DFT results

formula & system & functional & remark & activation barrier from the separately adsorbed reactants [eV] \\
\hline
reaction Rh(hfac)(CO)2* + H* → Rh(CO)2* + Hhfac* on Rh(111) & Hhfac: hexafluoroacetylacetone (enol), hfac: hexafluoroacetylacetonate & RPBE//rev-vdW-DF2 & the saddle is only one stage's, and another may be higher; DFT didn't follow the whole path & 0.87 \\
the reaction CHC(C)O* + O* → CC(C)O* + OH* on Mo(321) & - & RPBE//rev-vdW-DF2 & - & 1.94 \\